## amorphous SiO2 with 4.1 OH per nm², reaction O-H* + MoO2Br2 → O-MoO2Br* + HBr at a full inhibitor layer of acetic acid (bound by AcOH + OH* → C2H3O2* + H2O; 3.4 per nm²), less one molecule per cell,, 1.45 nm² cell, gas at 10 Pa
transition-state theory on r2SCAN+rVV10 results
remark: not checked against measurements; one patch of a glass that a learned potential made; the slab has a lower form; with estimated vibrations
common logarithm of k_des in s⁻¹ for the volatile product at 400 °C: 12.5
lg of the reactive collision probability at the surface at 400 °C: -5.0